According to r²SCAN+rVV10, Ir(111) on N-ended Ta2N(11−21) (ε-Fe2N structure) (remark: this method failed its lab check) has a work of separation of 3.32 J m⁻², a work of adhesion (capped at twice the metal surface energy) of 3.32 J m⁻² and a contact angle (CA) of 82 °.
At the r²SCAN+rVV10 level, I-42d CuAlTe$_{2}$(110) on a Pnma SnS(100) substrate shows a work of separation of 0.29 J m⁻², a shortest distance across the interface of 2.89 Å and a potential step due to the interface dipole of 0.43 eV.